Computed values

LAK on r2SCAN geometries predicts that crystalline ZnSe (F-43m) containing 6.25 N_Se impurities per hundred Se sites (1.4×10²¹ cm⁻³) (periodic dopants in charge state q = 0, undoped lattice parameters from r2SCAN, w/o SOC) (remark: not checked against measurements) has a doped-to-undoped band velocity ratio at the Fermi surface, corrected for supercell band folding of 0.93, an unfolded spectral weight at the Fermi level of 92 %, a relative N weight in the band's Fermi-surface states of 6.0 % and a band weight on replaced host atom (undoped, at FS) of 4.8 %. DFT (r2SCAN) predicts that C-doped InSb (F-43m, 2.3×10²⁰ cm⁻³, 1.56% of Sb sites substituted) (periodically arranged neutral impurities, cell dimensions from r2SCAN+rVV10 for the undoped crystal, no spin-orbit interaction) (remark: not checked against measurements) has a doped-to-undoped band velocity ratio at the Fermi surface, corrected for supercell band folding of 0.98, an unfolded spectral weight at the Fermi level of 97 %, a relative C weight in the band's Fermi-surface states of 0.5 % and a band weight on replaced host atom (undoped, at FS) of 1.2 %. LAK on r2SCAN geometries predicts that Si3Ge in the P-4m2 structure with 0.521% substitution of Si by In (1.9×10²⁰ cm⁻³) (ordered alloy host, neutral periodic dopants, site surrounded by 2 Si and 2 Ge, undoped r2SCAN lattice kept, Wyckoff site symmetry mm2, no SOC) (remark: not checked against measurements; another form is close in energy, and other methods may prefer it; the mass is rough, as the band is strongly mixed) has a doped-to-undoped band velocity ratio at the Fermi surface, corrected for supercell band folding of 0.88. TASK on r2SCAN geometries gives Zr_Ti-doped cubic SrTiO3 (Pm-3m) at 6.25% Ti-site occupancy (1.0×10^21 cm^-3) (periodic dopants in charge state q = 0, undoped lattice parameters from r2SCAN, w/o SOC) (remark: not checked against measurements; forms that distort the whole host were lower) a doped-to-undoped conduction band velocity ratio at the filling level for one electron per dopant, corrected for supercell band folding of 1, an unfolded CB spectral weight at EF assuming 1 e⁻ per dopant of 78 %, a zirconium admixture in the conduction band at the level reached if each dopant gave one electron of 1.4 % and a host CB weight on the substitution site before doping (at EF for one electron per dopant) of 6.1 %. LAK on r2SCAN+rVV10 geometries predicts that Si-doped 2H-WSe2 (P63/mmc) with 2.08% of Se sites substituted (6.7×10²⁰ cm⁻³) (bulk layered material, ordered neutral dopants, lattice constants fixed at pristine r2SCAN+rVV10 values, SOC neglected) (remark: not checked against measurements) has a band velocity relative to the undoped band's, corrected for the dopant array's band folding, valence band, at the level one hole per dopant would reach of 0.78, a spectral weight remaining in the unfolded VB where the Fermi level would lie for one hole per dopant of 76 %, a fraction of valence-band states on Si at the Fermi energy set by one hole per dopant of 1.4 % and an undoped-host share of the valence band on the replaced atom at the Fermi level for one hole per dopant of 0.5 %. DFT (r2SCAN) predicts that crystalline AlAs (F-43m) containing 6.25 Cd_Al impurities per hundred Al sites (1.4×10²¹ cm⁻³) (periodic dopants in charge state q = 0, undoped lattice parameters from r2SCAN, w/o SOC) (remark: not checked against measurements; the mass is rough, as the band is strongly mixed) has a doped-to-undoped band velocity ratio at the Fermi surface, corrected for supercell band folding of 0.96. HSE06 on r2SCAN geometries gives crystalline BAs (F-43m) containing 6.25 Be_B impurities per hundred B sites (2.3×10²¹ cm⁻³) (periodic dopants in charge state q = 0, undoped lattice parameters from r2SCAN, w/o SOC) (remark: not checked against measurements) a doped-to-undoped band velocity ratio at the Fermi surface, corrected for supercell band folding of 1, an unfolded spectral weight at the Fermi level of 84 %, a relative Be weight in the band's Fermi-surface states of 5.3 % and a band weight on replaced host atom (undoped, at FS) of 2.8 %. HSE06 on r2SCAN geometries predicts that Mg_B-doped cubic BN (F-43m) at 6.25% B-site occupancy (5.3×10^21 cm^-3) (periodic dopants in charge state q = 0, undoped lattice parameters from r2SCAN, w/o SOC) (remark: not checked against measurements; the band is ill-defined at some k-points; the mass is rough, as the band is strongly mixed) has a doped-to-undoped band velocity ratio at the Fermi surface, corrected for supercell band folding of 0.74. TASK on r2SCAN geometries gives anatase TiO2 (I41/amd) with a 1.56% Sn fraction on the Ti sublattice (4.6×10²⁰ cm⁻³) (periodic dopants in charge state q = 0, undoped lattice parameters from r2SCAN, w/o SOC) (remark: not checked against measurements) a doped-to-undoped conduction band velocity ratio at the filling level for one electron per dopant, corrected for supercell band folding of 0.99, an unfolded CB spectral weight at EF assuming 1 e⁻ per dopant of 97 %, a tin admixture in the conduction band at the level reached if each dopant gave one electron of 0.0 % and a host CB weight on the substitution site before doping (at EF for one electron per dopant) of 1.5 %. TASK on r2SCAN geometries predicts that crystalline GaAs (F-43m) containing 6.25 P_As impurities per hundred As sites (1.4×10²¹ cm⁻³) (periodic dopants in charge state q = 0, undoped lattice parameters from r2SCAN, w/o SOC) (remark: not checked against measurements) has a doped-to-undoped conduction band velocity ratio at the filling level for one electron per dopant, corrected for supercell band folding of 0.99, an unfolded CB spectral weight at EF assuming 1 e⁻ per dopant of 99 %, a phosphorus admixture in the conduction band at the level reached if each dopant gave one electron of 3.3 % and a host CB weight on the substitution site before doping (at EF for one electron per dopant) of 2.4 %. DFT (r2SCAN) gives SiC (polytype 3C, space group F-43m, dopant Tl, C-site dopant occupancy 3.12%, concentration 1.5×10²¹ cm⁻³) (periodic dopants in charge state q = 0, undoped lattice parameters from r2SCAN, w/o SOC) (remark: not checked against measurements) a band velocity relative to the undoped band's, corrected for the dopant array's band folding, valence band, at the level one hole per dopant would reach of 0.94, a spectral weight remaining in the unfolded VB where the Fermi level would lie for one hole per dopant of 68 %, a fraction of valence-band states on Tl at the Fermi energy set by one hole per dopant of 0.9 % and an undoped-host share of the valence band on the replaced atom at the Fermi level for one hole per dopant of 2.3 %.